DFT results

Task: estimate the DD-PBE0 on HSE06 geometries result for a B–C defect pair (B(Si)–C(N)) in beta-Si3N4 (charge -1, spin 1/2, on the N site with 3 Si at a mean 1.73 Å, about Cs symmetry, nucleus: N with 1 B at 1.62 Å and 2 Si at 1.71 to 1.72 Å, 2.65 Å from the atom with the most spin, mean of 2 alike).
Answer: isotropic hyperfine parameter A_iso of ¹⁴N 7.53 MHz, ¹⁴N dipolar HFCC A_dip (A∥ = A_iso + 2A_dip) 1.15 MHz, ¹⁴N NQCC -2.52 MHz and atomic spin population (Voronoi partitioning) 0.020 electrons

Task: estimate the r2SCAN on HSE06 geometries result for interstitial F in wurtzite GaN [P63mc] (charge 0, spin 1/2, about Cs symmetry, nucleus: N with 4 Ga at 1.93 to 1.97 Å, 2.72 Å from the atom with the most spin) (remark: this charge is never the stable one; in a test radical the isotropic part was over 25% off the all-electron value).
Answer: isotropic hyperfine parameter A_iso of ¹⁴N 16.6 MHz and ¹⁴N dipolar HFCC A_dip (A∥ = A_iso + 2A_dip) 4.70 MHz